First-principles data

With r2SCAN+rVV10, we obtain for monoclinic CrTeSe$_4$ (space group P2/m) a d ln μ/d ln V of the magnetic moment μ of 0.44 and a bulk modulus B of 25.6 GPa.
With r2SCAN meta-GGA, we obtain for Y3ReO7 (space group C2221) a site-averaged Re spin moment (incl. induced contributions) of 1.86 μB.
With r2SCAN+rVV10, we obtain for tetragonal Ba$_4$Sb$_2$F (space group I4/mmm) an unscreened plasma frequency of 2.18 eV, a root-mean-square Fermi velocity of 3.06 ×10⁵ m/s, a ρ$_{0λ}$ product of 36.6 ×10⁻¹⁶ Ω m², a minimum unscreened plasma frequency of 1.62 eV, a largest intraband plasma frequency of 2.41 eV and a resistivity–mean free path product along the best axis of 31.5 ×10⁻¹⁶ Ω m².
Calculations on tetragonal Ca$_2$Rh$_3$PdGa$_4$ (space group P$\bar{4}$m2) with r2SCAN meta-GGA yield an interband part of Im ε(ω) at a photon energy of 0.5 eV of 72, an interband part of Im ε(ω) at a photon energy of 0.75 eV of 67, an interband part of Im ε(ω) at a photon energy of 1 eV of 44, an interband part of Im ε(ω) at a photon energy of 1.25 eV of 35, an interband part of Im ε(ω) at a photon energy of 1.5 eV of 26 and an interband part of Im ε(ω) at a photon energy of 2 eV of 15.
With r2SCAN meta-GGA, we obtain for Sc2Ti3TaN6 (space group C2/m) a density of electronic states at ε$_F$ of 0.31 per eV per atom.
With r2SCAN meta-GGA, we obtain for orthorhombic LaRu$_2$B$_2$ (space group Fddd) an interband part of Im ε(ω) at a photon energy of 3 eV of 16 and an interband part of Im ε(ω) at a photon energy of 5 eV of 7.8.
Calculations on trigonal Mg$_6$Ag$_2$Zn (space group P$\bar{3}$m1) with r2SCAN meta-GGA yield an unscreened plasma frequency of 6.83 eV, a root-mean-square Fermi velocity of 11.1 ×10⁵ m/s, a ρ$_{0λ}$ product of 12.2 ×10⁻¹⁶ Ω m², a minimum unscreened plasma frequency of 6.39 eV, a largest intraband plasma frequency of 7.04 eV and a resistivity–mean free path product along the best axis of 11.8 ×10⁻¹⁶ Ω m².
Calculations on LaPt10Bi (space group Pmmm) with r2SCAN meta-GGA yield an unscreened plasma frequency of 4.10 eV, a root-mean-square Fermi velocity of 4.20 ×10⁵ m/s, a ρ$_{0λ}$ product of 13.1 ×10⁻¹⁶ Ω m², a minimum unscreened plasma frequency of 3.59 eV, a largest intraband plasma frequency of 4.88 eV and a resistivity–mean free path product along the best axis of 9.21 ×10⁻¹⁶ Ω m².
Calculations on Ba2AlAmO5 (space group P21) with r2SCAN meta-GGA yield a zz component of the Al electric-field-gradient tensor in its principal axis system of -1.05 ×10²¹ V/m², an electric field gradient asymmetry η at the aluminum nucleus of 0.63, a modulus of the aluminum nuclear quadrupole coupling e²Qq/h of 3.74 MHz and an Al NQR frequency ν$_{NQR}$ (highest line) of 1.05 MHz.
With r2SCAN meta-GGA, we obtain for orthorhombic ScMgZn$_{10}$ (space group Pmmm) a density of electronic states at ε$_F$ of 0.28 per eV per atom.
Calculations on ZnCrO(AsO4) (space group Pnma) with r2SCAN+U yield a shear modulus G of 40.4 GPa, a Young's modulus of elasticity of 103 GPa, a Poisson's ratio ν of 0.27, a crystal density of 4.73 g/cm^3, a bulk modulus B of 56.3 GPa and an A^U of 3.4.
With r2SCAN+rVV10, we obtain for tetragonal Cs$_3$TaCl$_7$ (space group P4/mbm) a depth of the other spin channel's band edge below the valence band maximum of 2.42 eV and an absolute difference between majority- and minority-spin CBM energies of 0.40 eV.
Calculations on the 151Eu Mössbauer spectrum of K2EuGeSe5 (space group P21/c) with r2SCAN+rVV10 yield a Eu Mössbauer shift δ (w.r.t. EuF$_3$) of -12.1 mm/s, a nuclear quadrupole coupling constant of europium of -9.31 mm/s, a zz component of the Eu electric-field-gradient tensor in its principal axis system of -7.41 ×10²¹ V/m² and an electric field gradient asymmetry η at the europium nucleus of 0.53.
Calculations on tetragonal LaCu$_2$GaGe (space group P4/nmm) with r2SCAN meta-GGA (remark: metallic, and in good metals electrons carry most of the heat) yield a B/G of 1.75, a longitudinal elastic wave velocity (v$_l$) of 4.83 km/s, a transverse wave speed c$_T$ of 2.75 km/s, an average speed of sound of 3.06 km/s, a T$_D$ of 347 K and a minimum lattice thermal conductivity κ$_{min}$ of 0.83 W/(m K).
Calculations on rhombohedral CsCo$_2$PuBr$_8$ (space group R$\bar{3}$) with HSE06 hybrid DFT yield a calculated band-gap energy of 3.06 eV.
With r2SCAN meta-GGA, we obtain for hexagonal La$_{10}$Ge$_3$Bi$_3$ (space group P$\bar{6}$2m) a DOS at E$_F$ with SOC of 0.65 per eV per atom.
Calculations on tetragonal La$_2$Ni$_4$Ge$_3$Si (space group P$\bar{4}$m2) with r2SCAN meta-GGA yield a La 5d PDOS at E$_F$ (states/eV/La atom) of 0.72, a La 4f PDOS at E$_F$ (states/eV/La atom) of 0.082, a Ni 3d PDOS at E$_F$ (states/eV/Ni atom) of 0.65, a Ge 4s PDOS at E$_F$ (states/eV/Ge atom) of 0.025, a Ge 4p PDOS at E$_F$ (states/eV/Ge atom) of 0.45 and a Si 3p PDOS at E$_F$ (states/eV/Si atom) of 0.28.
Calculations on cubic ScTiIrCu (space group F$\bar{4}$3m) with r2SCAN meta-GGA yield a formation energy per atom of -0.61 eV atom⁻¹.
With r2SCAN meta-GGA, we obtain for orthorhombic La$_3$Cu$_2$Zn$_2$Si$_4$ (space group Immm) an atomic volume of 20.0 Å^3/atom.
With r2SCAN meta-GGA, we obtain for tetragonal RuIr$_6$Zn (space group P4/mmm) an average interband dielectric loss factor ε″ over the 800–2500 nm band of 87.
Calculations on cubic BaNiSb (space group P2$_1$3) with r2SCAN+rVV10 yield a Ba 5d PDOS at E$_F$ (states/eV/Ba atom) of 0.29, a Ni 3d PDOS at E$_F$ (states/eV/Ni atom) of 0.57, a Sb 5s PDOS at E$_F$ (states/eV/Sb atom) of 0.017 and a Sb 5p PDOS at E$_F$ (states/eV/Sb atom) of 0.43.
With r2SCAN meta-GGA, we obtain for Mn5Ga2Si (space group I4/mmm) an absorption cross section per unit volume of a small sphere in water from 400 to 700 nm of 13 μm²/μm³ and an absorption cross section per unit volume of a small sphere in water from 700 to 1350 nm of 5.6 μm²/μm³.
Calculations on monoclinic MgPtAu$_4$ (space group C2/c) with r2SCAN meta-GGA yield an atomic volume of 16.9 Å^3/atom.
Calculations on tetragonal KCO (space group I4/mmm) with r2SCAN meta-GGA yield an average electron effective mass of 0.67 m_e.